BeTe (110)–Sb interface / r2SCAN with HSE06 band edges (remark: this method failed a lab check: a barrier's change between two contacts on one III–V crystal; this method failed a lab check: a barrier's change between two nitrides or other such compounds on Si or Ge) / electron barrier 1.73 eV / hole barrier 0.677 eV
R-3c Al2O3 (01-12) covered by Fm-3m InTe (100) / r2SCAN+rVV10 with HSE06 band edges (remark: this method failed a lab check: a barrier's change between two metals on one substrate) / electron barrier 4.23 eV / hole barrier 3.96 eV
NiSi on InAs(001) / r2SCAN with HSE06 band edges (remark: this method failed a lab check: a barrier's change between two contacts on one III–V crystal; this method failed a lab check: a barrier's change between two nitrides or other such compounds on Si or Ge) / electron barrier -0.348 eV / hole barrier 0.598 eV
Fm-3m BaF2 (111) covered by P42/mnm MoO2 (101) / r2SCAN+rVV10 with HSE06 band edges (remark: this method failed a lab check: a barrier's change between two metals on one substrate) / electron barrier 2.66 eV / hole barrier 6.18 eV
Im-3m Cs(110) on R-3m B6P(10-11) / r2SCAN+rVV10 with HSE06 band edges (remark: this method failed a lab check: a barrier's change between two metals on one substrate) / electron barrier 1.60 eV / hole barrier 1.60 eV
P63/mcm Y5Si3(0001) on P-3m1 La2O2S(0001) / r2SCAN+rVV10 with HSE06 band edges (remark: this method failed a lab check: a barrier's change between two metals on one substrate) / electron barrier 0.715 eV / hole barrier 3.37 eV
Cu (001)–MgO (110) (rock salt structure) interface / r2SCAN+rVV10 with HSE06 band edges / electron barrier 3.08 eV
F-43m GaP (100) covered by I41md NbAs (001) / r2SCAN+rVV10 with HSE06 band edges (remark: this method failed a lab check: a barrier's change between two metals on one substrate) / electron barrier 1.64 eV / hole barrier 0.568 eV
Ru (0001)–ZnO (11−20) (wurtzite structure) interface / r2SCAN+rVV10 with HSE06 band edges / electron barrier 0.262 eV [lab value: Ru on ZnO: Schottky barrier for electrons 0.92 eV ((0001) face, organic clean, air exposed; ideality factor 1.0, I-V)]
Fm-3m Ir(100) on Fm-3m LiF(100) / r2SCAN+rVV10 with HSE06 band edges (remark: this method failed a lab check: a barrier's change between two metals on one substrate) / electron barrier 6.54 eV / hole barrier 5.31 eV
InAlAs2 (110)–VN interface / r2SCAN with HSE06 band edges (remark: this method failed a lab check: a barrier's change between two contacts on one III–V crystal; this method failed a lab check: a barrier's change between two nitrides or other such compounds on Si or Ge) / electron barrier 0.675 eV / hole barrier 0.685 eV
MoSi2 (110)/1L ZrSe3 junction / r2SCAN+rVV10 with HSE06 band edges (remark: the sheet didn't stay whole; this method failed a lab check: a barrier's change between two contacts, against spectra) / electron barrier 0.241 eV / hole barrier 0.983 eV
Pm-3m BaZrO3 (100) covered by P63/mmc MnSb (10-10), lattice match 2 / r2SCAN+rVV10 with HSE06 band edges (remark: this method failed a lab check: a barrier's change between two metals on one substrate) / electron barrier 1.78 eV / hole barrier 2.89 eV
Pm-3m ScAl3(111) on R-3c InF3(01-12) / r2SCAN+rVV10 with HSE06 band edges (remark: this method failed a lab check: a barrier's change between two metals on one substrate) / electron barrier 0.135 eV / hole barrier 6.30 eV
Im-3m W(110) on F-43m BAs(110) / r2SCAN+rVV10 with HSE06 band edges (remark: this method failed a lab check: a barrier's change between two metals on one substrate) / electron barrier 1.08 eV / hole barrier 0.674 eV
P63mc GaN (0001)A covered by Pm-3m TmIn3 (111) / r2SCAN+rVV10 with HSE06 band edges (remark: this method failed a lab check: a barrier's change between two metals on one substrate; 4f levels left out) / electron barrier 1.34 eV / hole barrier 1.86 eV
VS2/1L GaS junction / r2SCAN+rVV10 with HSE06 band edges (remark: this method failed a lab check: a barrier's change between two contacts, against spectra) / electron barrier 1.92 eV / hole barrier 1.35 eV
Fm-3m CoSi2(111) on F-43m BN(110) / r2SCAN+rVV10 with HSE06 band edges (remark: this method failed a lab check: a barrier's change between two metals on one substrate) / electron barrier 2.72 eV / hole barrier 3.07 eV
GaN with an a-Al0.6Si0.4O1.7 overlayer / r2SCAN with hybrid band edges (remark: a learned potential made the glass; this method failed a lab check: barrier for electrons) / electron barrier 3.38 eV
Fm-3m Ag(111) on R-3c GaF3(0001), fit 2 / r2SCAN+rVV10 with HSE06 band edges (remark: this method failed a lab check: a barrier's change between two metals on one substrate) / electron barrier 2.82 eV / hole barrier 4.95 eV
P-43n Ag3PO4 (100) covered by Fm-3m Al (100), lattice match 4 / r2SCAN+rVV10 with HSE06 band edges (remark: this method failed a lab check: a barrier's change between two metals on one substrate) / electron barrier 0.139 eV / hole barrier 1.63 eV
F-43m InAs (100) covered by Fm-3m Pt (100) / r2SCAN+rVV10 with HSE06 band edges (remark: this method failed a lab check: a barrier's change between two metals on one substrate) / electron barrier -0.0157 eV / hole barrier 0.306 eV
Fm-3m Al(100) on Fm-3m NaBr(100) / r2SCAN+rVV10 with HSE06 band edges (remark: this method failed a lab check: a barrier's change between two metals on one substrate) / electron barrier 2.45 eV / hole barrier 2.88 eV
Si (111)–Os interface / r2SCAN with HSE06 band edges / electron barrier 0.557 eV / hole barrier 0.562 eV [lab value: Os on Si: Schottky barrier for electrons 0.7 eV (300 K, n-type)]
Im-3m Cr(110) on F-43m ZnSe(110) / r2SCAN+rVV10 with HSE06 band edges (remark: this method failed a lab check: a barrier's change between two metals on one substrate) / electron barrier -0.0162 eV / hole barrier 2.36 eV [lab value: Cr on ZnSe: Schottky barrier for electrons 1.26 eV (Cr/Au contact, vapour-phase-grown ZnSe)]
ZnS (001)–V interface / r2SCAN with HSE06 band edges (remark: this method failed a lab check: a barrier's change between two contacts on one III–V crystal; this method failed a lab check: a barrier's change between two nitrides or other such compounds on Si or Ge) / electron barrier 1.17 eV / hole barrier 2.19 eV
Gd on InGaAs2(001) / r2SCAN with HSE06 band edges (remark: this method failed a lab check: a barrier's change between two contacts on one III–V crystal; this method failed a lab check: a barrier's change between two nitrides or other such compounds on Si or Ge; 4f levels left out) / electron barrier -0.248 eV / hole barrier 0.767 eV
Si (001)–ScSi interface / r2SCAN with HSE06 band edges / electron barrier 0.264 eV / hole barrier 0.855 eV
Pm-3m BaZrO3 (100) covered by Pbcn FeAl3Si2 (001) / r2SCAN+rVV10 with HSE06 band edges (remark: this method failed a lab check: a barrier's change between two metals on one substrate) / electron barrier 0.297 eV / hole barrier 4.38 eV
I-42d CuAlTe2 (001) covered by Pm-3m Fe4N (100) / r2SCAN+rVV10 with HSE06 band edges (remark: this method failed a lab check: a barrier's change between two metals on one substrate) / electron barrier 1.68 eV / hole barrier 0.431 eV
F-43m ZnS (110) covered by Fm-3m Rh2P (110) / r2SCAN+rVV10 with HSE06 band edges (remark: this method failed a lab check: a barrier's change between two metals on one substrate) / electron barrier 1.30 eV / hole barrier 2.11 eV
Ta (110)–KBr (110) (rock salt structure) interface / r2SCAN+rVV10 with HSE06 band edges / electron barrier 1.71 eV